DFT results

We ran r2SCAN+rVV10 on Tl3Ac2ScSe6 [C2/m] and found that its occupation n_6s per Tl atom is 1.9, its normalized first moment of the occupied Tl 6s projected density of states about the VBM is -4.72 eV, its occupation n_6p per Tl atom is 0.9, its occupation n_3d per Sc atom is 1.6, its occupation n_6d per Ac atom is 1.8 and its occupation n_5f per Ac atom is 0.4.
When Hg2SnSiAs4 [I-4, no. 82] is calculated with r2SCAN+rVV10, the elastic modulus c11 is 90.4 GPa, the elastic modulus c12 is 49.4 GPa, the elastic modulus c13 is 52.1 GPa, the elastic modulus c33 is 83.9 GPa, the elastic modulus c44 is 39.4 GPa and the elastic modulus c66 is 37.9 GPa.
We ran r2SCAN on recoil-free γ-ray resonance absorption by antimony-121 in Fe2Sb3Te [Pm, no. 6] and found that its average isomer shift relative to InSb is -0.46 mm/s.
When Sc2NiPtBi2 [Pm, no. 6] is calculated with r2SCAN, the average Bader charge of Sc is 1.58 e, the average Bader charge of Ni is -0.85 e, the average Bader charge of Pt is -1.58 e and the average Bader charge of Bi is -0.36 e.
We ran HSE06 on Cs3RbAg2F9 [P-3m1] and found that its maximum absolute local magnetic moment on Ag (atomic-sphere integration) is 0.76 μ_B and its maximum absolute local magnetic moment on F (atomic-sphere integration) is 0.20 μ_B.
We ran r2SCAN on Sr5Cu2Zn5 [C2/m, no. 12] and found that its optical reflectivity R at 450 nm is 54 %, its optical reflectivity R at 550 nm is 65 %, its optical reflectivity R at 633 nm is 70 % and its optical reflectivity R at 650 nm is 71 %.
When Zr3Zn4Se [I4/mcm] is calculated with r2SCAN, the Zn–Zn nearest-neighbor distance is 2.46 angstrom and the Zr–Se nearest-neighbor distance is 2.58 angstrom.
We ran r2SCAN+rVV10 shifted to the HSE06 gap on IBrCl2 [P-1, no. 2] and found that its refractive index at 589 nm in a direction 51° from the a axis is 1.71, its RI at 589 nm (vibration direction 41° from b) is 2.71 and its refractive index at 589 nm at 37° to the c axis is 2.86.